First-principles data

freestanding (100)-oriented film of rocksalt MgO (Fm-3m, 8 cation layers thick), uncovered surfaces | r²SCAN+rVV10 (remark: not checked against measurements) | surface stress f along the 2.96 Å cell axis (f > 0 for tension): 3.45 N/m | surface stress component perpendicular to the 2.96 Å axis (positive in tension): 3.45 N/m | shear surface stress along the 2.96 Å cell edge (absolute value): 0.00 N/m